Calculated properties

When Se_C in beta-SiC (q = +2) is calculated with r²SCAN + T-matrix (remark: not checked against measurements; the defect's scattering is probably a little low; a charged defect's resonance can depend on the cell's size), the minimum resonant phonon-scattering frequency, sharp or broad, from the phase shifts δ(ω) is 5.5 THz.
When La_Ga in zinc blende GaP (F-43m, #216) (neutral charge state) is calculated with HSE06 (partly with r²SCAN force constants) + T-matrix (remark: not checked against measurements; from a small supercell, whose images affect the defect strongly), the minimum resonant phonon-scattering frequency, sharp or broad, from the phase shifts δ(ω) is 1.2 THz.
We ran HSE06 (partly with r²SCAN force constants) + T-matrix on P_i in MgO (Fm-3m, #225) (q = +3) (remark: not checked against measurements; the defect's scattering is probably a little low; a charged defect's resonance can depend on the cell's size) and found that its minimum resonant phonon-scattering frequency, sharp or broad, from the phase shifts δ(ω) is 4.9 THz.
When H_Se in zinc blende ZnSe (charge state +1, H relaxed off-center) is calculated with HSE06 (partly with r²SCAN force constants) + T-matrix (remark: not checked against measurements; the defect's scattering is probably a little low; a charged defect's resonance can depend on the cell's size), the minimum resonant phonon-scattering frequency, sharp or broad, from the phase shifts δ(ω) is 2.3 THz.
When Se_O in wurtzite ZnO (P63mc, #186) (neutral charge state) is calculated with HSE06 (partly with r²SCAN force constants) + T-matrix (remark: not checked against measurements), the minimum resonant phonon-scattering frequency, sharp or broad, from the phase shifts δ(ω) is 2.3 THz.
We ran HSE06 (partly with r²SCAN force constants) + T-matrix on Si on Zr's site in monoclinic ZrO2 (P21/c) (neutral, Si relaxed off the site) (remark: not checked against measurements; the host's anharmonic force constants fit less well than usual) and found that its minimum resonant phonon-scattering frequency, sharp or broad, from the phase shifts δ(ω) is 5.4 THz.
When interstitial Na in diamond cubic Si (Fd-3m) (charge +1) is calculated with HSE06 (partly with r²SCAN force constants) + T-matrix (remark: not checked against measurements), the minimum resonant phonon-scattering frequency, sharp or broad, from the phase shifts δ(ω) is 7.2 THz.
When As_Al in zinc blende AlP (F-43m, #216) (neutral charge state) is calculated with PBEsol (partly with r²SCAN force constants) + T-matrix (remark: not checked against measurements; from a small supercell, whose images affect the defect strongly), the minimum resonant phonon-scattering frequency, sharp or broad, from the phase shifts δ(ω) is 2.5 THz.
We ran r²SCAN + T-matrix on La_Ga in α-GaN (charge state +1, 1 unpaired electron) (remark: not checked against measurements; the defect's scattering is probably a little low; a charged defect's resonance can depend on the cell's size; leaves out scattering by the defect's spin or reorientation; rough, as its electronic state depends on the k-points; sensitive to a small gap between the defect's levels) and found that its minimum resonant phonon-scattering frequency, sharp or broad, from the phase shifts δ(ω) is 1.6 THz.
We ran HSE06 (partly with r²SCAN force constants) + T-matrix on Sb on Al's site in wurtzite AlN (P63mc) (charge -2) (remark: not checked against measurements; the defect's scattering is probably a little low; a charged defect's resonance can depend on the cell's size; from a small supercell, whose images affect the defect strongly) and found that its minimum resonant phonon-scattering frequency, sharp or broad, from the phase shifts δ(ω) is 2.4 THz.
When Fe_Ge in zinc blende GeSi (F-43m, #216) (modeled as ordered, net defect charge -1 e, total spin 1/2) is calculated with PBEsol (partly with r²SCAN force constants) + T-matrix (remark: not checked against measurements; leaves out scattering by the defect's spin or reorientation; rough, as its electronic state depends on the k-points; the real, disordered material conducts heat much less well), the minimum resonant phonon-scattering frequency, sharp or broad, from the phase shifts δ(ω) is 1.5 THz.
When Ca_C in cubic diamond (C) (q = -2) is calculated with PBEsol (partly with r²SCAN force constants) + T-matrix (remark: not checked against measurements; from a small supercell, whose images affect the defect strongly), the minimum resonant phonon-scattering frequency, sharp or broad, from the phase shifts δ(ω) is 3.9 THz.
We ran r²SCAN + T-matrix on Se_N in beta-Si3N4 (site: N, Wyckoff 2c (3-fold axis), charge state: -1) (remark: not checked against measurements; the defect's scattering is probably a little low; a charged defect's resonance can depend on the cell's size; this method makes the pure crystal's conductivity far too high) and found that its minimum resonant phonon-scattering frequency, sharp or broad, from the phase shifts δ(ω) is 4.3 THz.
We ran r²SCAN + T-matrix on Ir_In in bixbyite In2O3 (S6-symmetry In site, charge +1, N↑ − N↓ = 1) (remark: not checked against measurements; the defect's scattering is probably a little low; a charged defect's resonance can depend on the cell's size; leaves out scattering by the defect's spin or reorientation) and found that its minimum resonant phonon-scattering frequency, sharp or broad, from the phase shifts δ(ω) is 3.7 THz.
When Mo_Ga in alpha-Ga2O3 (R-3c, #167) (q = +3) is calculated with r²SCAN + T-matrix (remark: not checked against measurements; the defect's scattering is probably a little low; a charged defect's resonance can depend on the cell's size; the change in the bonds probably reaches beyond the atoms calculated), the minimum resonant phonon-scattering frequency, sharp or broad, from the phase shifts δ(ω) is 3.1 THz.
We ran PBEsol (partly with r²SCAN force constants) + T-matrix on Ti_Zn in ZnInGaO4 (R3m, #160) (ordered structure, +2 charge state) (remark: not checked against measurements; the defect's scattering is probably a little low; a charged defect's resonance can depend on the cell's size; the real, disordered material conducts heat much less well) and found that its minimum resonant phonon-scattering frequency, sharp or broad, from the phase shifts δ(ω) is 2.4 THz.
When Sn_B in cubic BN (q = +1) is calculated with r²SCAN + T-matrix (remark: not checked against measurements; the defect's scattering is probably a little low; a charged defect's resonance can depend on the cell's size), the minimum resonant phonon-scattering frequency, sharp or broad, from the phase shifts δ(ω) is 5.5 THz.
We ran HSE06 (partly with r²SCAN force constants) + T-matrix on Mg_i in rutile SnO2 (q = +2) (remark: not checked against measurements; the defect's scattering is probably a little low; a charged defect's resonance can depend on the cell's size) and found that its minimum resonant phonon-scattering frequency, sharp or broad, from the phase shifts δ(ω) is 3.0 THz.
We ran HSE06 (partly with r²SCAN force constants) + T-matrix on interstitial Cl in zinc-blende BP (F-43m) (charge +1) (remark: not checked against measurements; from a small supercell, whose images affect the defect strongly) and found that its minimum resonant phonon-scattering frequency, sharp or broad, from the phase shifts δ(ω) is 2.9 THz.
When Au_In in zinc blende InAs (charge q = 0, 2S = 2) is calculated with PBEsol (partly with r²SCAN force constants) + T-matrix (remark: not checked against measurements; leaves out scattering by the defect's spin or reorientation; from a small supercell, whose images affect the defect strongly; the host's gap nearly or wholly closes in this functional), the minimum resonant phonon-scattering frequency, sharp or broad, from the phase shifts δ(ω) is 1.1 THz.
When P_O in wurtzite BeO (P63mc, #186) (q = -1) is calculated with PBEsol (partly with r²SCAN force constants) + T-matrix (remark: not checked against measurements; the defect's scattering is probably a little low; a charged defect's resonance can depend on the cell's size; the change in the bonds probably reaches beyond the atoms calculated), the minimum resonant phonon-scattering frequency, sharp or broad, from the phase shifts δ(ω) is 6.9 THz.
We ran r²SCAN + T-matrix on C_O in rutile GeO2 (charge state -1, 1 unpaired electron) (remark: not checked against measurements; the defect's scattering is probably a little low; a charged defect's resonance can depend on the cell's size; leaves out scattering by the defect's spin or reorientation) and found that its minimum resonant phonon-scattering frequency, sharp or broad, from the phase shifts δ(ω) is 6.2 THz.
When Ir_Ge in Ge-I (q = -1) is calculated with PBEsol (partly with r²SCAN force constants) + T-matrix (remark: not checked against measurements; rough, as its electronic state depends on the k-points; the host's gap nearly or wholly closes in this functional; the force constants are rough; sensitive to a small gap between the defect's levels), the minimum resonant phonon-scattering frequency, sharp or broad, from the phase shifts δ(ω) is 0.74 THz.
When Ag_Al in α-Al2O3 (charge state -2, Ag relaxed off-center) is calculated with HSE06 (partly with r²SCAN force constants) + T-matrix (remark: not checked against measurements; the defect's scattering is probably a little low; a charged defect's resonance can depend on the cell's size), the minimum resonant phonon-scattering frequency, sharp or broad, from the phase shifts δ(ω) is 2.6 THz.
When B_i in zinc blende GaAs (q = -1) is calculated with r²SCAN + T-matrix (remark: not checked against measurements; the defect's scattering is probably a little low; a charged defect's resonance can depend on the cell's size), the minimum resonant phonon-scattering frequency, sharp or broad, from the phase shifts δ(ω) is 1.7 THz.
When Au_In in ZB InP (q = -2) is calculated with PBEsol (partly with r²SCAN force constants) + T-matrix (remark: not checked against measurements; the defect's scattering is probably a little low; a charged defect's resonance can depend on the cell's size), the minimum resonant phonon-scattering frequency, sharp or broad, from the phase shifts δ(ω) is 1.2 THz.